Computed values

Fe2ZrO5 (Cmcm), neutral Zr-on-Fe antisite, 48-atom cell
functional: PBEsol
remark: doubtful: the moment doesn't fit the electron count, so bands are partly filled on this k-mesh
total spin magnetic moment of the cell: 4.529 μ_B
maximum spin magnetic moment on a single atom: 3.689 μ_B

rhombohedral perovskite NbKO₃, Mg incorporated on the Nb sublattice (Mg(Nb)), x_Mg = 14.3%
functional: r²SCAN
total spin magnetic moment of the cell: 2.999 μ_B
maximum spin magnetic moment on a single atom: 0.183 μ_B

Ga2GeO5 (Pnnm), P substituting for O (site 2 of 4), 1 in 20
functional: optB86b-vdW
total spin magnetic moment of the cell: 1 μ_B
maximum spin magnetic moment on a single atom: 0.313 μ_B

Sc2S3 (C2/c), P substituting for S (site 1 of 2), 1 in 30
functional: r²SCAN+rVV10
total spin magnetic moment of the cell: 1 μ_B
maximum spin magnetic moment on a single atom: 0.524 μ_B